Compound; System; Functional; Remark; Change in adsorption energy from the clean surface (positive if weaker) [eV]
adsorbed N atom on C6H6-precovered Mo(110), C6H6 precoverage 1.7 × 10¹⁴ cm⁻²; 1.75 nm² cell; rev-vdW-DF2; "this method missed its lab check on clean surfaces; the clean surface's cell may differ in width"; -0.08
CH2/Ru(0001) (methylcyclopentadienyl precoverage 1.9 nm⁻²); 1.59 nm² cell; RPBE//rev-vdW-DF2; "the same calculation in rev-vdW-DF2 missed its lab check on clean surfaces; the clean surface's cell may differ in width"; 0.13